Ag3SO4F [P-43m], -1.2% biaxial strain in the (001) plane
functional: HSE06
ρ: 5.693 g/cm³
average nearest-neighbor distance: 1.924 Å
shortest F–neighbor distance in the first coordination shell: 2.493 Å
longest F bond length in the first coordination shell: 2.894 Å
strain along the (001) plane normal: 2.036 %

RbNa5As2 [No. 71]
functional: PET-OMat-S (machine-learned potential)
bulk elastic modulus: 14 GPa

HfSe2 [R-3m]
functional: LDA
elastic stiffness c33: 44.29 GPa
elastic stiffness c44: 3.44 GPa
Poisson's ratio (Voigt–Reuss–Hill average): 0.304

ZrTaNb6 [No. 38], under +2.4% shear between [001] and [010]
functional: TASK
D(E) averaged from about 0.2 eV below to about 0.2 eV above EF: 1.330 states/eV per atom

TiTa15 [No. 221]
functional: r2SCAN
V/N: 18 Å³ per atom

C4H4N6S2 [No. 15], under an applied pressure of 4 GPa
functional: rVV10
lowest zone-center optical phonon frequency (negative if imaginary): 62.23 cm^-1

C2CdN2Se2 [No. 14]
functional: rVV10
formation enthalpy: 0.2 eV per atom

CoCuNi4Al8 [No. 10]
functional: MACE-MPA-0 (machine-learned potential)
V/N: 13 Å³ per atom